Calculated properties

Crystal	Symmetry	Case	Method	Remark	Density of states N(E) averaged over approximately EF ± 0.2 eV [states/eV per atom]
tetragonal Pd7V	I4/mmm, #139	+1% biaxial strain in the (110) plane	r2SCAN	doubtful: the average over energy may be far from the value at the Fermi level itself, and can even change the other way	0.917